Cr1 Ni3 Pt12 [P4/mmm] | DFT-r2SCAN | volume per atom 14 Å^3/atom
GdBiO2Br2 [P4mm] | r²SCAN+rVV10 | electric field gradient (EFG) Vzz at gadolinium nuclei 12.8 ×10²¹ V/m² | EFG asymmetry (Gd) 0.00 | Gd NQCC (absolute value) 394 MHz | highest Gd NQR frequency 197 MHz | electric field gradient (EFG) Vzz at bismuth nuclei -11.7 ×10²¹ V/m² | EFG asymmetry (Bi) 0.00